{"compound": "Sr4GeTe2", "space_group": "No. 9", "system": "(010) face", "method": "r²SCAN+rVV10", "surface formation energy [J/m^2]": 0.71}